Calculated properties

Within rev-vdW-DF2, atomic N adsorbed on Ru(0001) precovered with 9.8 CH per nm² (1.02 nm² cell) is found to have a shortest N-Ru distance (adsorbate N, surface Ru) of 1.89 Å.